{"compound": "In2TeSe", "system": "two-dimensional (2D) nanosheet, +1% biaxial strain in its plane", "method": "HSE06@PBE", "remark": "doubtful", "electron affinity [eV]": 4.24}
{"compound": "Ga3PAs2", "space_group": "Cc", "system": "+2.25% biaxial strain in the (010) plane, other dimensions held", "method": "r2SCAN meta-GGA", "mean distance to the nearest neighbour [Å]": 2.424, "shortest distance from P to its first shell of neighbours [Å]": 2.394, "longest distance from P to its first shell of neighbours [Å]": 2.427}